Simulation summary

r2SCAN+U predicts that MgTiV(PO₄)₃ (Cc, monoclinic) has a C44 of 62.5 GPa, a C55 of 57.0 GPa, a C66 of 56.2 GPa, a C15 of -0.4 GPa, a C25 of 9.8 GPa and a C35 of 20.2 GPa.
r2SCAN gives Sc₂ZnGa₈ (P4/mmm, tetragonal) a C11 of 122 GPa, a C12 of 34.8 GPa, a C13 of 74.5 GPa, a C33 of 86.3 GPa, a C44 of 31.7 GPa and a C66 of 29.2 GPa.
r2SCAN+rVV10 gives zinc dichloride (ZnCl₂) (Pna2₁, orthorhombic) a C44 of 9.9 GPa, a C55 of 6.6 GPa and a C66 of 11.0 GPa.
r2SCAN+rVV10 gives NH4AuBr3 (Pmc21) a C44 of 12.5 GPa, a C55 of 12.3 GPa and a C66 of 2.0 GPa.
r2SCAN+rVV10 gives Nb2NiSe2S4 (C2/m) a C46 of -3.1 GPa.
r2SCAN gives KC₃O₄N₅ (P2₁/c, monoclinic) a C44 of 9.0 GPa, a C55 of 7.0 GPa, a C66 of 5.9 GPa, a C15 of 5.9 GPa, a C25 of 0.1 GPa and a C35 of -0.6 GPa.
r2SCAN predicts that silver monofluorophosphate (Ag₂PO₃F) (C2/c, monoclinic) has a C46 of -4.4 GPa.
r2SCAN predicts that Ba₅HfN₄F₂ (Amm2, orthorhombic) has a C44 of 15.4 GPa, a C55 of 18.4 GPa and a C66 of 19.9 GPa.
r2SCAN gives Mo4N3 (Imm2) a C11 of 626 GPa, a C12 of 219 GPa, a C13 of 209 GPa, a C22 of 603 GPa, a C23 of 233 GPa and a C33 of 653 GPa.
r2SCAN gives Sr₂CuAg (Amm2, orthorhombic) a C11 of 52.7 GPa, a C12 of 24.0 GPa, a C13 of 21.8 GPa, a C22 of 45.6 GPa, a C23 of 21.4 GPa and a C33 of 38.7 GPa.
r2SCAN gives Zr₂Ti₂N₃ (C2/m, monoclinic) a C11 of 354 GPa, a C12 of 152 GPa, a C13 of 164 GPa, a C22 of 410 GPa, a C23 of 91.4 GPa and a C33 of 399 GPa.
r2SCAN gives Sr2Al (C2/m) a C46 of -3.1 GPa.
r2SCAN gives V3CrIr4 (Cmmm) a C11 of 375 GPa, a C12 of 193 GPa, a C13 of 234 GPa, a C22 of 378 GPa, a C23 of 192 GPa and a C33 of 356 GPa.
r2SCAN+rVV10 gives C₇H₆ClNS (P-1, triclinic) a C44 of 7.6 GPa, a C55 of 6.6 GPa, a C66 of 5.7 GPa, a C14 of -1.1 GPa, a C15 of 0.2 GPa and a C16 of -0.6 GPa.
r2SCAN gives Ag₆V₂O₅(AsO₄)₂ (C2/c, monoclinic) a C46 of 1.3 GPa.
r2SCAN predicts that BaSrInGa (Amm2, orthorhombic) has a C44 of 12.8 GPa, a C55 of 20.0 GPa and a C66 of 26.2 GPa.
r2SCAN+rVV10 gives KGdTe₄ (P4/nbm, tetragonal) a C11 of 67.6 GPa, a C12 of 39.0 GPa, a C13 of 12.6 GPa, a C33 of 37.4 GPa, a C44 of 14.7 GPa and a C66 of 45.1 GPa.
r2SCAN predicts that Mg₆IrPt₂ (P-3m1, trigonal) has a C11 of 172 GPa, a C12 of 72.6 GPa, a C13 of 32.3 GPa, a C33 of 165 GPa, a C44 of 16.7 GPa and a C14 of -17.0 GPa.
r2SCAN gives Zr₄PdN₂ (Cmcm, orthorhombic) a C11 of 324 GPa, a C12 of 137 GPa, a C13 of 111 GPa, a C22 of 303 GPa, a C23 of 120 GPa and a C33 of 309 GPa.
r2SCAN+rVV10 gives C18H30O24Zn3 (C2) a C46 of 11.2 GPa.
r2SCAN gives ScCoGa₄ (Cmcm, orthorhombic) a C11 of 178 GPa, a C12 of 56.0 GPa, a C13 of 87.6 GPa, a C22 of 197 GPa, a C23 of 82.2 GPa and a C33 of 135 GPa.
r2SCAN+rVV10 predicts that BaNiCu (P2₁/m, monoclinic) has a C11 of 92.7 GPa, a C12 of 20.1 GPa, a C13 of 5.3 GPa, a C22 of 93.3 GPa, a C23 of 5.2 GPa and a C33 of 27.2 GPa.
r2SCAN predicts that Zr₅Fe₄Ag (P4/mmm, tetragonal) has a C11 of 212 GPa, a C12 of 69.4 GPa, a C13 of 81.1 GPa, a C33 of 192 GPa, a C44 of 30.5 GPa and a C66 of 35.8 GPa.
r2SCAN gives gadolinium zirconate (Gd₂Zr₂O₇) (Fd-3m, cubic) a C11 of 310 GPa, a C12 of 110 GPa and a C44 of 92.1 GPa.